Relaxed structures from a DFT study of these cases:
- an O vacancy with added 2 H near the interface of amorphous HfO2 on amorphous SiO2
- an O vacancy near the interface of amorphous HfO2 on amorphous SiO2

They can include metastable forms and reference structures, such as a clean host or a free molecule. Learned potentials proposed many of the starting structures, and made any amorphous part.

A periodic cell (H2Hf40O149Si35, charge +3, net moment 1 μB), relaxed in r2SCAN:
226
Lattice="11 0 0 0 11 0 0 0 24.3671" pbc="T T T"
O 7.04 3.69 0.12
Si 8.005 2.379 0.21
Hf 8.041 7.378 0.159
Hf 3.348 10.794 0.219
O 1.223 3.304 0.577
O 0.958 8.696 0.831
Hf 4.375 7.626 0.85
O 7.025 1.278 0.984
O 9.317 2.78 1.133
Hf 10.584 4.6 1.135
O 1.686 0.356 1.345
O 6.271 8.065 1.268
O 8.721 5.827 1.491
O 9.021 8.711 1.469
Hf 7.234 10.083 1.493
Hf 10.858 10.518 1.523
O 3.531 9.356 1.844
O 4.045 0.947 1.862
Hf 2.352 2.203 2.023
O 8.973 0.132 2.063
O 0.667 5.852 2.274
O 3.414 6.763 2.413
O 4.157 3.441 2.516
Hf 5.674 1.998 2.67
O 7.348 3.092 3.006
O 5.814 10.833 2.99
O 0.053 1.214 3.087
Hf 1.534 7.673 3.052
O 0.171 9.235 3.126
Hf 9.177 1.893 3.155
Hf 7.908 5.038 3.194
O 9.78 4.144 3.259
O 1.411 3.396 3.389
O 7.49 9.182 3.383
Hf 9.302 8.405 3.457
Hf 3.728 10.498 3.476
Hf 4.022 5.207 3.591
O 5.976 5.613 3.617
O 2.555 1.054 3.893
Hf 0.389 4.941 4.3
O 10.869 7.098 4.321
O 8.134 0.633 4.446
O 8.32 6.747 4.362
O 2.792 8.747 4.364
O 5.392 1.746 4.635
O 2.16 5.964 4.552
Hf 6.621 10.178 4.888
Hf 1.06 1.859 4.968
O 9.937 2.337 5.208
O 3.937 3.986 5.287
O 4.596 10.306 5.336
O 7.576 4.5 5.478
O 4.402 6.391 5.487
O 6.042 8.271 5.537
O 9.28 9.184 5.461
Hf 6.481 6.299 5.67
O 1.32 3.775 5.85
O 10.204 5.261 6.016
O 0.225 0.228 6.069
Hf 9.795 7.253 6.123
Hf 3.982 8.423 6.053
Hf 9.143 0.394 6.159
Hf 4.445 2.337 6.244
Hf 2.746 5.229 6.47
O 2.514 1.633 6.56
Hf 9.015 3.667 6.564
O 7.18 10.766 6.753
O 8.024 6.866 7.012
H 4.914 10.9 6.958
O 0.376 7.953 7.129
O 8.289 1.912 7.162
O 2.491 9.657 7.26
O 3.175 7.038 7.468
O 5.822 2.929 7.614
Hf 0.51 9.931 7.605
O 4.768 0.56 7.679
O 3.394 3.765 7.88
O 10.873 3.018 7.988
O 1.241 5.405 7.984
O 5.781 5.878 7.955
O 4.862 9.006 7.983
Hf 1.756 2.537 8.215
O 9.678 10.663 8.191
Hf 6.792 1.133 8.317
O 8.726 4.33 8.508
Hf 1.622 7.28 8.777
O 1.54 0.447 8.908
Hf 7.758 6.159 8.865
Hf 3.5 10.279 8.893
Hf 5.012 4.09 9.238
Hf 10.742 4.661 9.242
Hf 4.826 7.408 9.214
O 9.761 6.523 9.26
O 0.444 8.848 9.496
O 6.929 10.529 9.613
O 8.328 1.72 9.658
O 6.873 7.691 9.725
O 3.042 8.459 9.697
H 0.985 0.508 9.765
O 3.731 5.809 9.876
O 5.845 2.293 10.067
Hf 9.222 10.996 10.134
O 1.392 3.492 10.157
O 6.709 4.851 10.175
O 1.012 6.182 10.476
Hf 7.915 3.314 10.711
O 10.858 0.85 10.786
O 8.995 9.075 10.791
O 9.878 3.766 10.923
Hf 10.444 7.665 10.937
O 3.946 3.659 11.046
O 5.049 8.273 11.144
Hf 6.988 9.232 11.114
O 3.949 10.612 11.059
Hf 4.29 1.705 11.401
Hf 2.549 5.073 11.477
Hf 0.321 2.549 11.76
O 7.846 0.017 11.981
O 9.108 6.517 11.977
Si 4.207 9.321 12.058
O 2.368 1.745 12.231
O 7.837 2.59 12.495
O 0.474 7.929 12.564
O 5.594 1.357 12.772
O 1.037 4.245 12.88
Si 7.207 1.169 12.964
O 3.424 5.946 12.989
O 7.385 8.137 12.992
O 3.039 8.798 12.992
O 5.505 9.718 13.036
Si 8.524 6.998 13.389
O 0.278 1.818 13.598
Si 1.817 1.365 13.768
O 1.887 10.807 14.02
Si 0.189 7.575 14.115
Si 6.231 8.647 14.081
O 9.636 4.158 14.206
O 7.747 5.889 14.251
Si 4.304 6.074 14.344
O 5.309 7.372 14.279
O 9.589 7.785 14.326
Si 0.24 4.505 14.354
Si 2.4 9.352 14.399
O 7.576 0.834 14.487
O 5.083 4.662 14.538
O 0.523 6.072 14.539
O 2.767 2.146 14.787
O 1.154 8.528 14.974
Si 8.432 4.725 15.171
O 7.031 9.382 15.255
O 3.559 9.385 15.518
O 0.684 3.795 15.719
O 7.217 3.782 15.709
O 3.489 6.344 15.723
Si 7.68 10.837 15.742
Si 5.6 3.935 15.915
O 4.909 2.488 16.161
Si 3.368 2.019 16.302
O 9.186 10.855 16.341
O 9.201 5.356 16.436
O 3.092 0.533 16.837
O 0.276 1.42 16.844
O 6.745 0.318 16.951
Si 3.403 9.975 17.038
Si 0.864 2.937 17.081
O 5.086 4.854 17.162
Si 4.228 6.244 17.181
O 2.474 2.942 17.286
O 5.339 7.404 17.397
Si 10.005 0.649 17.514
O 2.38 9.07 17.895
O 4.747 9.899 17.852
Si 8.954 5.72 17.992
O 7.649 6.603 18.124
Si 6.19 10.444 18.181
O 9.136 1.812 18.276
O 3.127 6.507 18.335
O 0.132 3.497 18.418
O 10.218 6.549 18.538
Si 6.484 7.589 18.536
O 7.064 9.107 18.474
O 10.428 10.614 18.687
O 8.694 4.363 18.824
Si 2.619 7.908 19.021
Si 9.683 3.123 19.08
O 6.07 0.371 19.469
O 1.238 7.649 19.757
Si 10.703 7.246 19.902
O 5.951 7.202 20.023
O 3.664 8.406 20.175
Si 9.915 10.204 20.175
O 9.874 8.594 20.266
O 8.45 10.792 20.489
Si 7.058 0.567 20.704
O 9.711 2.899 20.704
O 7.236 2.15 20.866
O 10.543 6.184 21.128
Si 4.756 7.587 21.052
O 10.907 10.849 21.293
Si 8.405 2.901 21.673
O 3.993 6.292 21.666
O 6.332 10.992 22.023
O 7.863 4.368 22.085
O 5.429 8.5 22.251
Si 0.401 0.328 22.737
O 0.984 1.859 22.664
O 5.221 4.231 22.686
Si 10.658 6.583 22.685
O 2.601 4.138 22.758
Si 3.898 5.163 22.84
O 1.002 7.536 22.781
Si 6.159 9.747 22.994
O 8.59 2.072 23.087
O 1.696 10.285 23.119
Si 6.698 4.641 23.19
O 9.406 7.447 23.162
Si 1.98 2.838 23.504
O 10.747 5.316 23.709
O 6.745 6.169 23.651
Si 1.601 8.676 23.706
O 7.519 9.362 23.806
O 3.218 8.641 23.856
O 10.443 0.032 23.985
O 3.121 1.863 24.145
O 3.929 5.946 24.256
O 5.294 10.288 24.289

A periodic cell (H2Hf40O149Si35, charge +3, net moment 1 μB), relaxed in r2SCAN:
226
Lattice="11 0 0 0 11 0 0 0 24.3671" pbc="T T T"
Si 8.04 2.39 0.224
O 7.072 3.703 0.152
Hf 8.034 7.403 0.157
Hf 3.351 10.809 0.216
O 1.237 3.334 0.566
Hf 4.373 7.638 0.833
O 0.966 8.732 0.839
O 7.046 1.284 0.965
Hf 10.608 4.607 1.149
O 9.344 2.786 1.156
O 6.264 8.105 1.243
O 1.689 0.387 1.352
O 8.727 5.843 1.478
O 9.022 8.721 1.463
Hf 7.248 10.106 1.483
Hf 10.869 10.538 1.544
O 3.571 9.392 1.83
O 4.064 0.962 1.853
Hf 2.372 2.235 2.02
O 8.974 0.145 2.088
O 0.635 5.908 2.289
O 3.41 6.787 2.4
O 4.162 3.465 2.495
Hf 5.682 2.013 2.65
O 7.365 3.075 3.01
O 5.858 10.858 3.001
O 0.051 1.216 3.117
Hf 7.905 5.034 3.147
Hf 1.548 7.699 3.085
O 0.154 9.232 3.133
Hf 9.18 1.884 3.192
O 1.393 3.438 3.345
O 9.773 4.154 3.282
O 7.497 9.171 3.356
Hf 9.297 8.372 3.455
Hf 3.762 10.53 3.472
Hf 4.015 5.23 3.581
O 5.978 5.604 3.585
O 2.573 1.09 3.891
Hf 0.363 5.002 4.307
O 8.316 6.709 4.342
O 2.82 8.785 4.336
O 10.877 7.136 4.396
O 8.16 0.62 4.51
O 5.365 1.774 4.604
O 2.164 6.023 4.552
Hf 6.699 10.139 4.901
Hf 1.067 1.92 4.961
O 9.938 2.333 5.248
O 3.87 3.992 5.242
O 4.664 10.289 5.317
O 9.201 9.167 5.449
O 7.542 4.457 5.477
O 4.439 6.349 5.499
O 6.084 8.241 5.474
Hf 6.518 6.29 5.635
O 1.263 3.867 5.78
O 10.155 5.292 6.048
Hf 4.015 8.385 6.033
O 0.275 0.227 6.057
Hf 9.194 0.378 6.227
Hf 4.418 2.374 6.201
Hf 9.829 7.311 6.199
O 2.482 1.736 6.519
Hf 8.985 3.665 6.539
Hf 2.715 5.205 6.476
H 4.719 10.957 6.625
O 7.233 10.689 6.852
O 8.023 6.838 7.035
O 8.264 1.901 7.187
O 0.41 8.073 7.164
O 2.665 9.618 7.189
O 4.728 0.567 7.455
O 3.185 6.999 7.471
O 5.831 2.895 7.587
Hf 0.754 10.085 7.648
O 3.4 3.734 7.904
O 4.965 8.88 7.87
O 0.016 2.939 8.047
O 1.227 5.459 7.973
O 5.796 5.816 8.008
O 9.831 10.698 8.184
Hf 6.68 1.106 8.255
Hf 1.854 2.354 8.373
O 8.759 4.268 8.528
Hf 1.615 7.326 8.758
O 1.886 0.389 8.858
Hf 7.788 6.148 8.905
Hf 3.754 10.28 8.876
Hf 5.051 4.116 9.217
Hf 10.81 4.624 9.216
O 9.799 6.506 9.197
Hf 4.812 7.372 9.175
O 3.083 8.481 9.626
O 0.449 8.903 9.557
O 8.228 1.403 9.658
O 6.822 7.706 9.701
O 5.8 10.571 9.83
O 3.751 5.774 9.893
O 5.919 2.356 10.03
Hf 9.472 10.927 10.139
O 1.447 3.516 10.216
O 6.793 4.814 10.193
O 1.028 6.217 10.486
Hf 7.968 3.197 10.563
O 8.875 9.043 10.591
O 9.909 3.698 10.876
Hf 10.417 7.68 10.877
O 10.924 0.837 10.95
O 3.999 3.613 11.027
Hf 6.849 9.259 11.052
O 4.96 8.205 11.212
Hf 4.382 1.685 11.325
O 3.514 10.466 11.387
Hf 2.571 5.044 11.455
H 2.577 10.627 11.613
Hf 0.358 2.558 11.81
O 9.07 6.516 11.894
O 7.825 10.916 11.854
O 2.462 1.78 12.239
Si 4.119 9.111 12.239
O 7.938 2.491 12.373
O 0.354 8.07 12.545
O 5.662 1.286 12.703
Si 7.272 1.103 12.866
O 1.043 4.275 12.901
O 7.303 8.11 12.894
O 3.466 5.868 12.989
O 5.403 9.672 13.118
O 2.988 8.545 13.192
Si 8.457 6.972 13.296
O 0.381 1.798 13.647
Si 1.923 1.367 13.77
O 2.076 10.78 13.883
Si 0.081 7.661 14.086
Si 6.234 8.596 14.081
O 9.653 4.178 14.214
O 7.713 5.846 14.168
O 5.326 7.318 14.315
O 9.473 7.782 14.271
O 7.672 0.74 14.375
Si 0.247 4.579 14.355
Si 4.305 6.024 14.364
O 0.493 6.164 14.48
Si 2.337 9.323 14.494
O 5.078 4.615 14.586
O 2.837 2.123 14.833
O 0.968 8.659 14.994
Si 8.424 4.747 15.151
O 7.095 9.319 15.211
O 3.446 9.354 15.649
O 7.234 3.792 15.731
O 0.715 3.89 15.724
O 3.482 6.327 15.734
Si 7.704 10.799 15.68
Si 5.619 3.938 15.975
O 4.925 2.501 16.275
Si 3.379 2.035 16.369
O 9.176 5.436 16.398
O 9.176 10.863 16.354
O 6.675 0.287 16.807
O 0.249 1.48 16.81
O 3.064 0.558 16.913
Si 0.851 2.99 17.068
Si 3.354 10.002 17.147
O 5.119 4.899 17.196
Si 4.239 6.277 17.19
O 2.457 2.977 17.305
O 5.339 7.454 17.377
Si 10 0.687 17.506
O 4.72 9.934 17.929
Si 8.942 5.761 17.969
O 2.334 9.12 18.024
O 7.651 6.66 18.116
Si 6.189 10.491 18.122
O 9.115 1.839 18.262
O 3.147 6.55 18.348
O 0.104 3.537 18.401
O 7.069 9.163 18.43
O 10.216 6.558 18.537
Si 6.484 7.646 18.518
O 10.458 10.668 18.68
O 8.662 4.391 18.773
Si 9.654 3.159 19.06
Si 2.613 7.912 19.09
O 6.163 0.494 19.353
O 1.245 7.584 19.811
Si 10.693 7.244 19.912
O 5.959 7.268 20.008
O 3.652 8.411 20.243
O 9.896 8.621 20.234
Si 9.939 10.232 20.162
O 8.475 10.824 20.466
Si 7.076 0.588 20.658
O 9.688 2.945 20.683
O 7.228 2.161 20.914
O 10.501 6.194 21.14
Si 4.775 7.584 21.073
O 10.914 10.864 21.298
O 4.041 6.255 21.645
Si 8.408 2.927 21.687
O 6.298 10.924 21.902
O 7.857 4.389 22.104
O 5.441 8.459 22.299
Si 0.398 0.343 22.749
O 0.978 1.874 22.667
O 2.605 4.14 22.736
O 5.227 4.209 22.735
Si 10.642 6.598 22.696
Si 3.907 5.154 22.84
O 0.983 7.556 22.79
Si 6.16 9.756 22.97
O 8.63 2.105 23.097
O 1.695 10.302 23.12
Si 6.701 4.645 23.224
O 9.388 7.467 23.154
Si 1.984 2.85 23.497
O 10.741 5.335 23.723
O 6.729 6.171 23.685
Si 1.594 8.696 23.711
O 7.524 9.399 23.791
O 3.212 8.654 23.851
O 10.443 0.045 23.999
O 3.124 1.88 24.143
O 3.909 5.958 24.242
O 5.29 10.347 24.232

A periodic cell (H2Hf40O149Si35, charge +3, net moment 1 μB), relaxed in r2SCAN:
226
Lattice="11 0 0 0 11 0 0 0 24.3671" pbc="T T T"
Si 8.033 2.38 0.231
O 7.056 3.687 0.153
Hf 8.025 7.387 0.174
Hf 3.352 10.805 0.208
O 1.237 3.332 0.57
Hf 4.362 7.626 0.844
O 0.949 8.735 0.818
O 7.05 1.267 0.967
O 9.343 2.781 1.151
Hf 10.603 4.611 1.154
O 6.255 8.097 1.26
O 1.696 0.375 1.359
O 8.726 5.806 1.458
O 8.994 8.692 1.493
Hf 7.246 10.094 1.504
Hf 10.878 10.532 1.548
O 4.057 0.959 1.841
O 3.555 9.367 1.817
Hf 2.369 2.232 2.025
O 8.983 0.132 2.097
O 0.625 5.904 2.303
O 3.41 6.762 2.407
O 4.163 3.448 2.504
Hf 5.684 1.995 2.657
O 7.368 3.067 2.997
O 5.845 10.856 2.965
O 0.064 1.229 3.103
Hf 7.907 5.02 3.148
Hf 1.552 7.685 3.1
O 0.159 9.222 3.128
Hf 9.189 1.883 3.188
O 9.78 4.15 3.283
O 1.408 3.446 3.359
O 7.498 9.211 3.406
Hf 9.291 8.397 3.493
Hf 3.731 10.515 3.455
Hf 4.018 5.201 3.601
O 5.98 5.604 3.576
O 2.584 1.105 3.894
Hf 0.367 4.998 4.325
O 8.315 6.724 4.319
O 2.795 8.768 4.346
O 10.888 7.136 4.426
O 8.163 0.634 4.517
O 5.419 1.738 4.617
O 2.173 6.007 4.557
Hf 6.635 10.206 4.915
Hf 1.083 1.934 4.967
O 9.945 2.348 5.243
O 4.626 10.284 5.247
O 3.91 3.969 5.275
O 7.566 4.477 5.443
O 4.447 6.377 5.489
O 6.105 8.275 5.504
O 9.259 9.168 5.49
Hf 6.525 6.318 5.598
O 1.282 3.875 5.799
O 0.273 0.226 6.023
Hf 4.045 8.442 6.037
O 10.158 5.29 6.07
Hf 9.196 0.376 6.223
Hf 4.427 2.272 6.226
Hf 9.862 7.318 6.228
O 2.457 1.722 6.53
Hf 8.982 3.663 6.522
Hf 2.753 5.212 6.474
O 7.257 10.675 6.86
O 8.031 6.83 7.019
O 8.264 1.906 7.178
O 0.42 8.121 7.197
O 2.674 9.642 7.2
O 3.233 7.017 7.496
O 4.73 0.719 7.649
O 5.877 2.962 7.551
Hf 0.774 10.135 7.63
O 3.402 3.732 7.901
O 1.233 5.529 7.947
O 4.998 8.923 7.899
O 10.976 2.977 8.029
O 5.792 5.839 8.019
Hf 6.665 1.093 8.219
O 9.899 10.801 8.219
Hf 1.822 2.398 8.384
O 8.714 4.244 8.555
Hf 1.649 7.381 8.752
Hf 3.789 10.369 8.809
O 1.837 0.432 8.906
Hf 7.781 6.182 8.888
Hf 5.052 4.125 9.151
Hf 10.859 4.649 9.211
O 9.788 6.532 9.187
Hf 4.806 7.404 9.181
O 3.111 8.501 9.649
O 0.467 8.972 9.589
O 8.246 1.366 9.665
O 6.855 7.758 9.677
O 3.768 5.753 9.916
O 5.996 2.39 9.993
O 5.798 10.653 9.96
O 1.469 3.622 10.085
Hf 9.596 0.013 10.179
O 6.784 4.844 10.2
Hf 7.994 3.257 10.362
O 1.041 6.261 10.485
O 8.921 9.12 10.558
Hf 10.429 7.713 10.847
O 3.972 3.484 10.935
O 9.825 3.916 10.901
Hf 6.899 9.282 11.038
O 10.737 1.216 11.218
Hf 4.553 1.61 11.214
O 5.021 8.19 11.223
Hf 2.538 4.949 11.343
O 3.556 10.463 11.413
H 1.754 1.696 11.561
H 2.615 10.582 11.623
O 9.093 6.576 11.914
O 7.915 10.905 11.899
O 2.464 1.692 12.234
Si 4.144 9.09 12.218
O 8.228 2.439 12.358
Hf 10.322 2.704 12.496
O 0.326 8.147 12.545
O 5.819 1.399 12.679
Si 7.387 1.096 12.874
O 7.308 8.134 12.908
O 0.858 4.114 12.968
O 3.397 5.756 12.968
O 5.389 9.692 13.136
O 3.004 8.502 13.159
Si 8.473 7.017 13.307
Si 1.863 1.32 13.795
O 0.311 1.639 13.849
O 2.138 10.751 13.882
Si 0.071 7.711 14.073
Si 6.211 8.6 14.077
O 7.777 5.831 14.152
O 9.664 4.068 14.253
Si 4.281 5.991 14.299
O 5.317 7.292 14.255
O 9.469 7.823 14.308
O 7.767 0.777 14.401
Si 0.282 4.612 14.437
O 0.457 6.189 14.446
O 5.101 4.609 14.546
Si 2.381 9.279 14.47
O 2.815 2.148 14.771
O 1.002 8.651 14.996
Si 8.409 4.735 15.172
O 7.078 9.341 15.202
O 3.494 9.292 15.623
O 7.226 3.778 15.724
O 3.473 6.299 15.682
Si 7.728 10.797 15.694
O 0.71 3.953 15.82
Si 5.599 3.926 15.941
O 4.916 2.479 16.213
Si 3.371 2.014 16.308
O 9.211 5.402 16.389
O 9.198 10.849 16.375
O 6.703 0.299 16.816
O 3.047 0.521 16.799
O 0.254 1.493 16.828
Si 0.87 2.986 17.124
Si 4.221 6.265 17.144
Si 3.366 9.978 17.103
O 5.096 4.88 17.161
O 2.481 2.941 17.291
O 5.319 7.442 17.342
Si 10.014 0.683 17.528
O 4.722 9.961 17.899
Si 8.946 5.756 17.963
O 7.632 6.633 18.04
O 2.343 9.107 17.985
Si 6.197 10.486 18.118
O 9.131 1.84 18.277
O 3.122 6.532 18.295
O 7.06 9.139 18.397
O 0.138 3.521 18.464
O 10.202 6.571 18.532
Si 6.473 7.622 18.482
O 10.485 10.667 18.693
O 8.681 4.386 18.765
Si 9.666 3.155 19.091
Si 2.614 7.898 19.055
O 6.162 0.469 19.362
O 1.246 7.579 19.782
Si 10.696 7.244 19.914
O 5.962 7.233 19.971
O 3.669 8.386 20.193
O 9.903 8.621 20.236
Si 9.949 10.231 20.172
O 8.479 10.818 20.442
Si 7.084 0.582 20.663
O 9.685 2.953 20.707
O 7.236 2.159 20.895
Si 4.784 7.568 21.047
O 10.502 6.191 21.135
O 10.912 10.868 21.307
O 4.044 6.248 21.627
Si 8.395 2.926 21.701
O 6.324 10.927 21.915
O 7.84 4.387 22.111
O 5.455 8.461 22.251
O 0.965 1.881 22.666
O 2.595 4.137 22.725
O 5.215 4.204 22.732
Si 10.637 6.595 22.698
Si 0.398 0.347 22.759
Si 3.896 5.152 22.833
O 0.966 7.572 22.767
Si 6.166 9.742 22.967
O 8.613 2.093 23.099
O 1.698 10.308 23.114
Si 6.684 4.64 23.236
O 9.369 7.443 23.154
Si 1.977 2.851 23.499
O 10.759 5.335 23.721
O 6.706 6.165 23.7
Si 1.591 8.697 23.7
O 3.209 8.641 23.839
O 7.519 9.377 23.797
O 10.442 0.046 24.004
O 3.116 1.873 24.129
O 3.889 5.958 24.229
O 5.28 10.329 24.215

A periodic cell (H2Hf40O149Si35, charge +4), relaxed in r2SCAN:
226
Lattice="11 0 0 0 11 0 0 0 24.3671" pbc="T T T"
O 6.998 3.673 0.111
Si 7.971 2.37 0.197
Hf 8.017 7.357 0.154
Hf 3.337 10.775 0.183
O 1.201 3.287 0.583
Hf 4.364 7.567 0.842
O 0.962 8.622 0.859
O 7.001 1.271 0.994
O 9.286 2.778 1.119
Hf 10.548 4.581 1.119
O 1.668 0.323 1.324
O 6.248 8.051 1.286
O 8.713 5.792 1.468
O 8.985 8.686 1.49
Hf 7.21 10.059 1.498
Hf 10.826 10.517 1.514
O 4.024 0.927 1.833
O 3.489 9.295 1.798
Hf 2.342 2.176 2.003
O 8.952 0.129 2.063
O 0.648 5.825 2.304
O 3.397 6.704 2.421
O 4.148 3.394 2.559
Hf 5.667 1.96 2.668
Hf 1.497 7.707 2.939
O 0.032 1.233 3.042
O 7.329 3.08 3.004
O 5.775 10.819 2.952
Hf 9.137 1.892 3.149
O 0.139 9.253 3.119
Hf 7.903 5.026 3.184
O 9.777 4.125 3.251
O 7.479 9.233 3.429
Hf 3.685 10.442 3.411
O 1.429 3.38 3.45
Hf 9.266 8.425 3.488
Hf 4.03 5.174 3.622
O 5.984 5.613 3.601
O 2.505 0.983 3.827
Hf 0.38 4.946 4.287
O 8.337 6.747 4.338
O 10.914 7.102 4.332
O 2.755 8.681 4.306
O 8.138 0.626 4.461
O 5.517 1.67 4.682
O 2.188 5.803 4.653
Hf 1.019 1.817 4.879
Hf 6.538 10.255 4.902
O 9.923 2.337 5.194
O 4.038 3.926 5.35
O 4.514 10.291 5.256
O 7.597 4.514 5.464
O 4.437 6.363 5.484
O 6.035 8.297 5.5
O 9.336 9.176 5.493
Hf 6.521 6.334 5.636
O 1.421 3.528 6.038
O 10.254 5.236 6.025
Hf 3.984 8.42 5.995
Hf 9.885 7.272 6.146
O 0.245 0.294 6.164
Hf 9.137 0.367 6.171
Hf 4.635 2.304 6.31
O 2.643 1.429 6.403
H 2.729 0.452 6.485
Hf 2.836 5.171 6.509
Hf 8.999 3.647 6.58
O 7.163 10.763 6.769
O 8.071 6.879 6.991
O 2.547 9.736 7.128
O 8.289 1.887 7.176
O 0.434 8.028 7.168
O 3.197 7.031 7.454
O 5.962 3.025 7.656
Hf 0.578 10.021 7.737
O 4.718 0.779 7.939
O 3.428 3.615 7.929
O 4.907 8.997 7.916
O 10.768 3.031 7.991
O 1.285 5.382 7.96
O 5.802 5.903 7.96
Hf 1.655 2.538 8.065
O 9.689 10.663 8.228
Hf 6.749 1.09 8.333
O 8.719 4.355 8.54
O 1.738 0.552 8.81
Hf 7.762 6.179 8.838
Hf 1.643 7.282 8.761
Hf 3.597 10.318 8.754
Hf 10.76 4.685 9.205
O 9.795 6.557 9.219
Hf 4.838 7.432 9.177
Hf 5.032 4.087 9.277
O 0.477 8.879 9.541
O 3.053 8.49 9.621
O 7.049 10.496 9.611
O 8.291 1.745 9.701
O 6.884 7.686 9.757
O 3.759 5.814 9.868
O 5.72 2.248 10.111
O 1.41 3.437 10.052
Hf 9.147 10.981 10.123
H 0.696 0.586 10.18
O 6.717 4.846 10.188
O 1.026 6.167 10.443
Hf 7.99 3.375 10.715
O 10.92 0.829 10.758
O 9.021 9.092 10.848
O 9.938 3.807 10.923
Hf 10.455 7.656 10.929
O 4.052 10.757 10.98
O 3.927 3.682 11.118
O 5.027 8.357 11.092
Hf 6.996 9.21 11.153
Hf 2.591 5.156 11.49
Hf 4.375 1.771 11.595
Hf 0.4 2.638 11.744
O 9.078 6.523 11.939
O 7.819 0.042 12.005
Si 4.216 9.439 11.99
O 2.368 1.7 12.247
O 7.896 2.615 12.485
O 0.532 7.806 12.541
O 1.075 4.269 12.868
O 3.004 8.986 12.897
Si 7.281 1.215 13.023
O 5.653 1.461 12.96
O 3.431 6.043 12.994
O 7.386 8.151 13.002
O 5.522 9.758 12.995
Si 8.526 6.996 13.37
O 0.251 1.883 13.558
Si 1.763 1.359 13.782
Si 0.223 7.52 14.102
Si 6.229 8.697 14.081
O 1.692 10.812 14.08
O 9.64 4.173 14.18
O 7.746 5.894 14.232
O 5.301 7.431 14.286
O 9.622 7.766 14.28
Si 0.242 4.48 14.368
Si 4.312 6.123 14.359
Si 2.366 9.398 14.358
O 7.708 0.878 14.524
O 5.078 4.698 14.517
O 0.544 6.034 14.583
O 2.765 2.107 14.775
O 1.201 8.471 14.936
Si 8.432 4.73 15.154
O 7.042 9.44 15.234
O 3.554 9.459 15.44
O 0.671 3.736 15.712
O 7.213 3.785 15.668
O 3.497 6.369 15.735
Si 7.752 10.854 15.764
Si 5.598 3.941 15.885
O 4.918 2.485 16.105
Si 3.382 2.016 16.294
O 9.261 10.812 16.347
O 9.2 5.353 16.419
O 3.116 0.545 16.866
O 0.332 1.387 16.868
O 6.843 0.332 16.992
Si 3.433 9.98 16.993
Si 0.887 2.915 17.096
O 5.079 4.833 17.144
Si 4.232 6.23 17.195
O 2.501 2.961 17.265
O 5.354 7.373 17.417
Si 10.059 0.612 17.531
O 4.819 9.875 17.719
O 2.432 9.054 17.852
Si 8.967 5.697 17.986
O 7.661 6.572 18.143
Si 6.227 10.42 18.17
O 9.182 1.775 18.281
O 3.125 6.487 18.342
O 0.159 3.476 18.431
O 10.238 6.522 18.522
O 7.085 9.078 18.48
Si 6.5 7.562 18.554
O 10.466 10.571 18.7
O 8.712 4.328 18.796
Si 2.628 7.906 19.002
Si 9.703 3.098 19.083
O 6.038 0.313 19.476
O 1.236 7.678 19.73
Si 10.712 7.231 19.885
O 5.958 7.177 20.039
O 3.678 8.404 20.152
Si 9.909 10.167 20.172
O 9.854 8.558 20.263
O 8.446 10.774 20.459
Si 7.051 0.541 20.69
O 9.701 2.892 20.71
O 7.228 2.128 20.836
Si 4.749 7.573 21.047
O 10.559 6.162 21.108
O 10.895 10.807 21.299
Si 8.381 2.887 21.66
O 3.965 6.288 21.661
O 6.348 10.978 22.027
O 7.831 4.352 22.08
O 5.418 8.487 22.249
Si 0.374 0.292 22.74
O 0.951 1.825 22.678
O 2.563 4.114 22.739
O 5.189 4.217 22.663
Si 10.638 6.552 22.668
Si 3.861 5.142 22.818
O 0.971 7.515 22.786
Si 6.152 9.731 22.988
O 8.556 2.056 23.078
O 1.668 10.246 23.142
Si 6.661 4.627 23.181
O 9.375 7.398 23.151
Si 1.947 2.821 23.497
O 10.738 5.287 23.696
O 6.7 6.152 23.666
Si 1.595 8.632 23.716
O 3.212 8.598 23.839
O 7.503 9.337 23.814
O 10.404 10.987 23.977
O 3.094 1.852 24.141
O 3.883 5.904 24.246
O 5.281 10.281 24.278
